Simulation summary

compound  functional  remark  thermochemical threshold energy at 0 K [eV]
the gas-phase dissociative electron attachment e⁻ + AsHEt → AsH + C2H5⁻  PBE0-D3(BJ)//ωB97X-D3(BJ)  not checked against measurements  2.76
the gas-phase dissociative ionization e⁻ + InH(OEt) → In(OEt)⁺ + H + 2 e⁻  PBE0-D3(BJ)//ωB97X-D3(BJ)  not checked against measurements  8.94
gas-phase electron-impact dissociative ionization BFI + e⁻ → I⁺ + BF + 2e⁻  r²SCAN-D4//ωB97X-D3(BJ)  not checked against measurements  12.12
gas-phase dissociative ionization e⁻ + GeMe(OH)2 → GeMe(OH) + OH⁺ + 2 e⁻  CCSD(T)//ωB97X-D3(BJ)  not checked against measurements  15.67
the gas-phase dissociative electron attachment e⁻ + FeCpEt(CO) → FeCpEt⁻ + CO  PBE0-D3(BJ)//ωB97X-D3(BJ)  not checked against measurements; a ground state's spin is unsure  0.23
gas-phase ion-pair formation e⁻ + SiH2(NMe2) → SiH2⁻ + NMe2⁺ + e⁻  ωB97M-V//ωB97X-D3(BJ)  not checked against measurements; a ground state's spin is unsure; the ion is taken intact, though it has a lower isomer  10.70
gas-phase dissociative ionization e⁻ + InEt → In + C2H5⁺ + 2 e⁻  CCSD(T)//ωB97X-D3(BJ)  not checked against measurements  10.05
gas-phase dissociative ionization e⁻ + SnCl2(NEtMe) → SnCl(NEtMe) + Cl⁺ + 2 e⁻  B2GP-PLYP-D3(BJ)//ωB97X-D3(BJ)  not checked against measurements  15.01
gas-phase electron-impact dissociative ionization GeH2I + e⁻ → H⁺ + GeHI + 2e⁻  B2GP-PLYP-D3(BJ)//ωB97X-D3(BJ)  not checked against measurements  15.47
gas-phase dissociative ionization e⁻ + IrMeCl3 → IrCl3⁺ + CH3 + 2 e⁻  ωB97M-V//ωB97X-D3(BJ)  not checked against measurements; a ground state's spin is unsure  11.82
electron-induced cleavage of a free GaH(OH2) molecule into neutral GaH, the H2O⁺ fragment ion and 2 outgoing electrons  ωB97M-V//ωB97X-D3(BJ)  not checked against measurements  12.73
the gas-phase dissociative electron attachment e⁻ + PS2 → PS + S⁻  PBE0-D3(BJ)//ωB97X-D3(BJ)  not checked against measurements  1.28